DFT results

formula  method  remark  result  experiment
Al0.5In0.5Sb–MgTe0.75Se0.25 heterointerface, coherently strained to (110)-oriented Al0.5In0.5Sb  HSE06 with spin–orbit coupling  -  valence band lineup (Al0.5In0.5Sb measured from MgTe0.75Se0.25) 1.509 eV; computed E$_{g}$(Al0.5In0.5Sb) 0.999 eV; computed E$_{g}$(MgTe0.75Se0.25) 2.811 eV  -
PbHf$_{0.25}$Zr$_{0.75}$O$_{3}$–LaInO$_{3}$ heterointerface, coherently strained to (001)-oriented LaInO$_{3}$  a dielectric-dependent hybrid with spin–orbit coupling  -  valence band lineup (PbHf0.25Zr0.75O3 measured from LaInO3) 0.690 eV; computed E$_{g}$(PbHf0.25Zr0.75O3) 3.492 eV; computed E$_{g}$(LaInO$_{3}$) 4.780 eV  -
LaScO3/Sr0.5Pb0.5Zr0.25Hf0.75O3 on LaScO3(001)  a dielectric-dependent hybrid with spin–orbit coupling  -  valence band lineup (LaScO$_{3}$ measured from Sr$_{0.5}$Pb$_{0.5}$Zr$_{0.25}$Hf$_{0.75}$O$_{3}$) -0.780 eV; computed E$_{g}$(LaScO$_{3}$) 6.168 eV; computed E$_{g}$(Sr$_{0.5}$Pb$_{0.5}$Zr$_{0.25}$Hf$_{0.75}$O$_{3}$) 4.273 eV  -
LaScO3–PbHf0.5Zr0.5O3 heterointerface, coherently strained to (001)-oriented PbHf0.5Zr0.5O3  a dielectric-dependent hybrid with spin–orbit coupling  -  valence band lineup (LaScO3 measured from PbHf0.5Zr0.5O3) -0.784 eV; computed E$_{g}$(LaScO$_{3}$) 6.064 eV; computed E$_{g}$(PbHf0.5Zr0.5O3) 3.490 eV  -
GaAs/Hg0.1875Zn0.8125S0.5Se0.5 on GaAs(110)  HSE06 with spin–orbit coupling  -  valence band lineup (GaAs measured from Hg$_{0.1875}$Zn$_{0.8125}$S$_{0.5}$Se$_{0.5}$) 0.985 eV; computed E$_{g}$(GaAs) 1.304 eV; computed E$_{g}$(Hg$_{0.1875}$Zn$_{0.8125}$S$_{0.5}$Se$_{0.5}$) 1.989 eV  -
β-AlGa$_{0.5}$In$_{0.5}$O$_{3}$–β-Ga$_{0.75}$Al$_{1.25}$O$_{3}$ heterointerface, coherently strained to ($\bar{2}$01)-oriented β-Al$_{0.25}$Ga$_{1.75}$O$_{3}$  a dielectric-dependent hybrid with spin–orbit coupling  this method failed a lab check: barrier for holes  valence band lineup (β-AlGa0.5In0.5O3 measured from β-Ga0.75Al1.25O3) 0.557 eV  -
Ga$_{0.125}$Al$_{0.875}$As–Sn$_{0.125}$Ge$_{0.875}$ heterointerface, coherently strained to (110)-oriented Ge  HSE06 with spin–orbit coupling  -  valence band lineup (Ga0.125Al0.875As measured from Sn0.125Ge0.875) -1.434 eV; computed E$_{g}$(Ga0.125Al0.875As) 1.959 eV; computed E$_{g}$(Sn0.125Ge0.875) 0.266 eV  -
LaSc0.5Al0.5O3–NaSb0.5Ta0.5O3 heterointerface, coherently strained to (001)-oriented LaSc0.5Al0.5O3  a dielectric-dependent hybrid with spin–orbit coupling  -  valence band lineup (LaSc0.5Al0.5O3 measured from NaSb0.5Ta0.5O3) 0.481 eV; computed E$_{g}$(LaSc0.5Al0.5O3) 6.399 eV; computed E$_{g}$(NaSb0.5Ta0.5O3) 5.165 eV  -
Ba0.5Pb0.5SnO3/PbSnO3 on Ba0.5Pb0.5SnO3(001)  a dielectric-dependent hybrid with spin–orbit coupling  -  valence band lineup (Ba$_{0.5}$Pb$_{0.5}$SnO$_{3}$ measured from PbSnO$_{3}$) -0.478 eV; computed E$_{g}$(Ba$_{0.5}$Pb$_{0.5}$SnO$_{3}$) 3.025 eV; computed E$_{g}$(PbSnO$_{3}$) 3.043 eV  -
In0.4375Al0.5625P/Ge on Ge(110)  HSE06 with spin–orbit coupling  -  valence band lineup (In$_{0.4375}$Al$_{0.5625}$P measured from Ge) -1.385 eV; computed E$_{g}$(In$_{0.4375}$Al$_{0.5625}$P) 2.196 eV; computed E$_{g}$(Ge) 0.716 eV  -
Al0.625In0.375N–Ga0.625In0.375N heterointerface, coherently strained to (0001)-oriented Ga0.625In0.375N  HSE06 with spin–orbit coupling  this method failed a lab check: barrier for holes  valence band lineup (Al0.625In0.375N measured from Ga0.625In0.375N) -0.329 eV  -
AlN/GaN on Al0.625Ga0.375N(0001)  HSE06 with spin–orbit coupling  this method failed a lab check: barrier for holes  valence band lineup (AlN measured from GaN) -0.740 eV  the interface of AlN with GaN: valence band offset = 0.6 eV (GaN's edge is the higher, heterojunction listed as GaN/AlN, on SiC or Al2O3, XPS)
PbZr0.25Sn0.75O3/YInO3 on PbZr0.25Sn0.75O3(001)  a dielectric-dependent hybrid with spin–orbit coupling  -  valence band lineup (PbZr$_{0.25}$Sn$_{0.75}$O$_{3}$ measured from YInO$_{3}$) 0.493 eV; computed E$_{g}$(PbZr$_{0.25}$Sn$_{0.75}$O$_{3}$) 3.789 eV; computed E$_{g}$(YInO$_{3}$) 4.675 eV  -
Ga$_{0.3125}$Al$_{0.6875}$N–Ga$_{0.5}$Al$_{0.5}$N heterointerface, coherently strained to (0001)-oriented AlN  HSE06 with spin–orbit coupling  this method failed a lab check: barrier for holes  valence band lineup (Ga0.3125Al0.6875N measured from Ga0.5Al0.5N) -0.162 eV  -
PbTi$_{0.5}$Zr$_{0.5}$O$_{3}$–KTaO$_{3}$ heterointerface, coherently strained to (001)-oriented KTaO$_{3}$  a dielectric-dependent hybrid with spin–orbit coupling  -  valence band lineup (PbTi0.5Zr0.5O3 measured from KTaO3) 1.056 eV; computed E$_{g}$(PbTi0.5Zr0.5O3) 3.133 eV; computed E$_{g}$(KTaO$_{3}$) 3.775 eV  -
BiGaO$_{3}$–Ca$_{0.5}$Pb$_{0.5}$Hf$_{0.75}$Ti$_{0.25}$O$_{3}$ heterointerface, coherently strained to (001)-oriented KTaO$_{3}$  a dielectric-dependent hybrid with spin–orbit coupling  -  valence band lineup (BiGaO$_{3}$ measured from Ca$_{0.5}$Pb$_{0.5}$Hf$_{0.75}$Ti$_{0.25}$O$_{3}$) -0.193 eV; computed E$_{g}$(BiGaO$_{3}$) 2.961 eV; computed E$_{g}$(Ca$_{0.5}$Pb$_{0.5}$Hf$_{0.75}$Ti$_{0.25}$O$_{3}$) 3.365 eV  -
SrGe0.5Hf0.5O3–PbTi0.5Zr0.5O3 heterointerface, coherently strained to (001)-oriented SrGe0.5Hf0.5O3  a dielectric-dependent hybrid with spin–orbit coupling  -  valence band lineup (SrGe0.5Hf0.5O3 measured from PbTi0.5Zr0.5O3) -1.351 eV; computed E$_{g}$(SrGe0.5Hf0.5O3) 7.165 eV; computed E$_{g}$(PbTi0.5Zr0.5O3) 3.079 eV  -
β-Ga$_{0.75}$Al$_{1.25}$O$_{3}$–β-Ga$_{0.5}$Al$_{1.5}$O$_{3}$ heterointerface, coherently strained to (010)-oriented β-Al$_{0.25}$Ga$_{1.75}$O$_{3}$  a dielectric-dependent hybrid with spin–orbit coupling  this method failed a lab check: barrier for holes  valence band lineup (β-Ga0.75Al1.25O3 measured from β-Ga0.5Al1.5O3) 0.078 eV  -
LaInO$_{3}$–SrZrO$_{3}$ heterointerface, coherently strained to (001)-oriented LaInO$_{3}$  a dielectric-dependent hybrid with spin–orbit coupling  -  valence band lineup (LaInO$_{3}$ measured from SrZrO$_{3}$) 0.645 eV; computed E$_{g}$(LaInO$_{3}$) 4.780 eV; computed E$_{g}$(SrZrO$_{3}$) 5.917 eV  -
Ge0.9375Sn0.0625/ZnSe on GaAs(110)  HSE06 with spin–orbit coupling  -  valence band lineup (Ge$_{0.9375}$Sn$_{0.0625}$ measured from ZnSe) 1.692 eV; computed E$_{g}$(Ge$_{0.9375}$Sn$_{0.0625}$) 0.483 eV; computed E$_{g}$(ZnSe) 2.318 eV  -
Ba$_{0.5}$Sr$_{0.5}$Zr$_{0.25}$Hf$_{0.75}$O$_{3}$–BiScO$_{3}$ heterointerface, coherently strained to (001)-oriented BiScO$_{3}$  a dielectric-dependent hybrid with spin–orbit coupling  -  valence band lineup (Ba$_{0.5}$Sr$_{0.5}$Zr$_{0.25}$Hf$_{0.75}$O$_{3}$ measured from BiScO$_{3}$) -1.341 eV; computed E$_{g}$(Ba$_{0.5}$Sr$_{0.5}$Zr$_{0.25}$Hf$_{0.75}$O$_{3}$) 5.897 eV; computed E$_{g}$(BiScO$_{3}$) 3.488 eV  -
β-Ga$_{2}$O$_{3}$–β-AlGaO$_{3}$ heterointerface, coherently strained to ($\bar{2}$01)-oriented β-AlIn$_{0.25}$Ga$_{0.75}$O$_{3}$  a dielectric-dependent hybrid with spin–orbit coupling  this method failed a lab check: barrier for holes  valence band lineup (β-Ga$_{2}$O$_{3}$ measured from β-AlGaO$_{3}$) 0.164 eV  -
GaAs–Hg$_{0.25}$Zn$_{0.0625}$Mg$_{0.6875}$S heterointerface, coherently strained to (110)-oriented GaAs  HSE06 with spin–orbit coupling  -  valence band lineup (GaAs measured from Hg$_{0.25}$Zn$_{0.0625}$Mg$_{0.6875}$S) 1.753 eV; computed E$_{g}$(GaAs) 1.304 eV; computed E$_{g}$(Hg$_{0.25}$Zn$_{0.0625}$Mg$_{0.6875}$S) 2.878 eV  -
β-Al0.25Ga1.75O3/β-Al1.25In0.25Ga0.5O3 on β-Ga2O3(001)  a dielectric-dependent hybrid with spin–orbit coupling  this method failed a lab check: barrier for holes  valence band lineup (β-Al$_{0.25}$Ga$_{1.75}$O$_{3}$ measured from β-Al$_{1.25}$In$_{0.25}$Ga$_{0.5}$O$_{3}$) 0.219 eV  -
PbSn0.25Zr0.75O3–LaLu0.75In0.25O3 heterointerface, coherently strained to (001)-oriented PbSn0.25Zr0.75O3  a dielectric-dependent hybrid with spin–orbit coupling  -  valence band lineup (PbSn0.25Zr0.75O3 measured from LaLu0.75In0.25O3) 0.350 eV; computed E$_{g}$(PbSn0.25Zr0.75O3) 3.600 eV; computed E$_{g}$(LaLu0.75In0.25O3) 6.040 eV  -
SrSnO$_{3}$–LaScO$_{3}$ heterointerface, coherently strained to (001)-oriented SrSnO$_{3}$  a dielectric-dependent hybrid with spin–orbit coupling  -  valence band lineup (SrSnO$_{3}$ measured from LaScO$_{3}$) -0.649 eV; computed E$_{g}$(SrSnO$_{3}$) 4.281 eV; computed E$_{g}$(LaScO$_{3}$) 6.173 eV  -
Ge–ZnSe$_{0.5625}$S$_{0.4375}$ heterointerface, coherently strained to (110)-oriented Ge  HSE06 with spin–orbit coupling  -  valence band lineup (Ge measured from ZnSe0.5625S0.4375) 1.702 eV; computed E$_{g}$(Ge) 0.716 eV; computed E$_{g}$(ZnSe0.5625S0.4375) 2.430 eV  -
Cd$_{0.9375}$Hg$_{0.0625}$S–InP heterointerface, coherently strained to (110)-oriented GaP$_{0.375}$Sb$_{0.625}$  HSE06 with spin–orbit coupling  -  valence band lineup (Cd0.9375Hg0.0625S measured from InP) -0.856 eV; computed E$_{g}$(Cd0.9375Hg0.0625S) 1.975 eV; computed E$_{g}$(InP) 1.404 eV  -
β-AlGa0.75In0.25O3–β-Ga1.25Al0.75O3 heterointerface, coherently strained to (010)-oriented β-AlGa0.75In0.25O3  a dielectric-dependent hybrid with spin–orbit coupling  this method failed a lab check: barrier for holes  valence band lineup (β-AlGa0.75In0.25O3 measured from β-Ga1.25Al0.75O3) -0.112 eV  -
SrSn0.25Ti0.75O3/KTaO3 on KTaO3(001)  a dielectric-dependent hybrid with spin–orbit coupling  -  valence band lineup (SrSn$_{0.25}$Ti$_{0.75}$O$_{3}$ measured from KTaO$_{3}$) 0.150 eV; computed E$_{g}$(SrSn$_{0.25}$Ti$_{0.75}$O$_{3}$) 3.736 eV; computed E$_{g}$(KTaO$_{3}$) 3.775 eV  -
Al$_{0.9375}$Ga$_{0.0625}$P$_{0.4375}$Sb$_{0.5625}$–Cd$_{0.5}$Mg$_{0.5}$S$_{0.9375}$Te$_{0.0625}$ heterointerface, coherently strained to (110)-oriented InP  HSE06 with spin–orbit coupling  -  valence band lineup (Al$_{0.9375}$Ga$_{0.0625}$P$_{0.4375}$Sb$_{0.5625}$ measured from Cd$_{0.5}$Mg$_{0.5}$S$_{0.9375}$Te$_{0.0625}$) 1.555 eV; computed E$_{g}$(Al$_{0.9375}$Ga$_{0.0625}$P$_{0.4375}$Sb$_{0.5625}$) 1.427 eV; computed E$_{g}$(Cd$_{0.5}$Mg$_{0.5}$S$_{0.9375}$Te$_{0.0625}$) 2.526 eV  -
AlAs0.625Sb0.375/Al0.25Ga0.75As0.375Sb0.625 on InP(001)  HSE06 with spin–orbit coupling  -  valence band lineup (AlAs$_{0.625}$Sb$_{0.375}$ measured from Al$_{0.25}$Ga$_{0.75}$As$_{0.375}$Sb$_{0.625}$) -0.531 eV; computed E$_{g}$(AlAs$_{0.625}$Sb$_{0.375}$) 1.523 eV  -